Simulation summary

crystal & space group & case & method & result \\
\hline
trigonal Th-Ir-Al compound ThIrAl & No. 157 & Ni_Ir (next to 3 Al and 6 Th), 1 in 9 & MACE-MPA-0 (machine-learned potential) & substitution energy 1.11 eV \\
Cs2MoOCl5 & I4mm & (100) surface, 3.6 Å film & r²SCAN & net magnetic moment 0.11 μB per atom \\
monoclinic LaCN2F & No. 11 & (110) slab, 9.4 Å film & r2SCAN+rVV10 & surface energy 0.74 J/m² \\
tetragonal Ga2SiS & No. 122 & (110) slab, 5.9 Å film & PBEsol+D3(BJ) & electron affinity 4.85 eV \\